cubic RuMo in Pm-3m, No. 221 by PET-OMat-S (machine-learned potential) -> formation energy 0.34 eV atom⁻¹